Ba<sub>3</sub>Pt<sub>4</sub>Sb<sub>2</sub> [P-62m, #189] was studied in r²SCAN+rVV10, where its minimum plasma frequency over polarization directions equals 1.83 eV, its solar-weighted absorptance of a planar surface equals 53 %, its localised surface plasmon Q factor (−ε<sub>1</sub>/ε<sub>2</sub>) for 1064 nm light equals 0.26, its spectral reflectance at 1064 nm equals 51 %, its visible light transmittance of a film 10 nm thick equals 39 % and its difference in reflectivity between polarization directions at a wavelength of 1064 nm equals 45 points.
Within DFT-PBEsol, YScS<sub>2</sub> [I4<sub>1</sub>/amd, #141] is found to have a density ρ of 4.37 g/cc and a N(E<sub>F</sub>) of 0.50 per eV per atom.
Within DFT-r2SCAN, CsBrClF [Cm, #8] is found to have a magnetic moment per atom of 0.00 μB per atom.
TlPb2BiTe4 [Cmmm] was studied in r²SCAN, of the electrons alone, where its refractive index anisotropy (Δn) equals 0.101 and its refr. index equals 4.895.
Within a learned potential, Reuss's bound at 300 K, on a structure that the potential relaxed and DFT didn't, Mg<sub>5</sub>Rh<sub>6</sub>Sb<sub>6</sub> [Im-3m, #229] is found to have a Reuss-averaged bulk modulus B<sub>R</sub> at 300 K (ML potential) of 99.2 GPa.
Within isotropic Eliashberg theory in PBEsol, Sc2Ti3CN4 [R-3m] is found to have a superconducting T<sub>c</sub> within the isotropic approximation to Eliashberg theory of 0.3 K.
Within r²SCAN+rVV10, AsBiCa<sub>4</sub>I<sub>2</sub> [R-3m, #166] is found to have a formation energy of -1.49 eV atom⁻¹.
boron nitride [P6<sub>3</sub>/mmc, #194] was studied in DFT-r2SCAN, where its ion-clamped dielectric constant equals 3.70, its lowest optical phonon frequency ω<sub>opt</sub>(Γ) equals 40 cm⁻¹, its highest zone-centre phonon wavenumber with the longitudinal-optical (LO) correction equals 1618 cm⁻¹ and its mean polar phonon frequency equals 1246 cm⁻¹. Experiment gives it an electronic permittivity of 4.95 (hexagonal, in the basal plane).
CaRuB<sub>4</sub> [Cmmm, #65] was studied in DFT-r2SCAN, where its r2SCAN electron-phonon resistivity at 300 K in the lowest-resistivity direction equals 18.42 uOhm cm, its resistivity ratio of the least conductive to the most conductive direction at the r2SCAN level equals 3.44, its electron-phonon resistivity at 77 K in the Ziman approximation equals 1.66 uOhm cm, its temperature coefficient of the phonon-limited resistivity at 300 K in r2SCAN equals 0.479 % per K, its Drude momentum relaxation time at T = 300 K calculated with r²SCAN equals 16.9 fs and its plasma energy ħω_p (r2SCAN) equals 3.20 eV.
Within DFT-r2SCAN, K<sub>4</sub>NbSe<sub>4</sub>F [P-43m, #215] is found to have a theoretical Kane parameter E<sub>p</sub> for the transition across the lowest direct bandgap of 1.02 eV.
Within r²SCAN+rVV10, AgCs<sub>2</sub>I<sub>5</sub>Pd [Pmm2, #25] is found to have a m<sub>e</sub>* of 0.31 m₀.
Within DFT-r2SCAN, LiPdTe [P4/nmm, #129] is found to have a magnetic moment per atom of 0.00 μB per atom.
Within Boltzmann equation in r²SCAN, with Mg's mass set to 65.4, SrMg<sub>2</sub>As<sub>2</sub> [P-3m1, #164] (temperature: 300, grain: 50, mass of: Mg, mass: 65.4) is found to have an orientation-averaged phonon thermal conductivity at 300 K from the Boltzmann transport equation using r²SCAN and a modified mass for one element of 5.51 W m⁻¹ K⁻¹, a r2SCAN Boltzmann-transport lattice thermal conductivity κ<sub>l</sub> along the best-conducting direction at 300 K after mass substitution on one element of 5.78 W m⁻¹ K⁻¹, a κ<sub>lat</sub> along the lowest-conductivity axis (T = 300 K, BTE, r²SCAN, mass of one atomic species changed) of 4.95 W m⁻¹ K⁻¹, a ratio of maximum to minimum directional lattice thermal conductivity at 300 K from the Boltzmann transport equation with r2SCAN and an altered atomic mass for one element of 1.17, an isotopically pure average lattice thermal conductivity at 300 K (r2SCAN, BTE, one element's mass changed) of 5.66 W m⁻¹ K⁻¹ and a mean relative phonon linewidth at 300 K (BTE, r2SCAN, one element's mass changed) of 1.0 %.
Na<sub>7</sub>HgCd [F222, #22] was studied in r²SCAN, from the optical spectrum, where its ħω_p (Drude) equals 5.28 eV.
Within DFT-PBEsol, LiBiSb<sub>2</sub> [P4/mmm, #123] is found to have a theoretical band gap E<sub>g</sub> of 0.00 eV.
Within a calculation of effective masses (r²SCAN on HSE06's structure, without spin-orbit coupling), LiMgGaTeO<sub>6</sub> [R3, #146] is found to have a hole effective mass in the lightest direction of 3.69 m₀, a hole effective mass in the heaviest direction of 4.05 m₀, a separation ΔE between the top valence band and the next lower band at the hole band edge of 0.22 eV, a smallest r²SCAN direct gap between the first and second conduction bands near the band edge of 4.80 eV and a minimum energy spacing between the highest and second-highest valence bands near the band edge of 0.01 eV.